YCrO4 [I41/amd]
functional: HSE06
net moment: 0.17 μB per atom

calcium zinc oxysulfide (CaZnOS) [P63mc]
functional: HSE06
net moment: 0.00 μB per atom

Cd1 Mg2 Se4 Zn1 [Pmn21]
functional: r2SCAN
net moment: 0.00 μB per atom

CaMnSiO4 [Pnma]
functional: HSE06
net moment: 0.00 μB per atom

Cr2B3 [Cmcm]
functional: r2SCAN
net moment: 0.00 μB per atom

O7 Ti6 [P-1]
functional: r2SCAN
net moment: 0.00 μB per atom

beta-ditantalum hydride [C222]
functional: r2SCAN
net moment: 0.00 μB per atom

In3 Te2 [R-3m]
functional: r2SCAN+rVV10
net moment: 0.00 μB per atom

P4 Pd4 Sr3 [Pmmm]
functional: r2SCAN
net moment: 0.00 μB per atom

Al1 Ge26 Te27 [Fm-3m]
functional: HSEsol
net moment: 0.00 μB per atom

ZrNiAl [P-62m]
functional: r2SCAN
net moment: 0.00 μB per atom

α-MoO3 [Pnma]
functional: r2SCAN
net moment: 0.00 μB per atom

orthorhombic yttrium chromite
functional: r2SCAN+U+rVV10
net moment: 0.00 μB per atom

FeCo5Ga2 [I4/mmm]
functional: r2SCAN
net moment: 1.36 μB per atom

B2 Cs1 Nb1 O6 [Pmn21]
functional: HSE06+D3
net moment: 0.00 μB per atom

Y3GeN2 [P63/mmc]
functional: r2SCAN
net moment: 0.00 μB per atom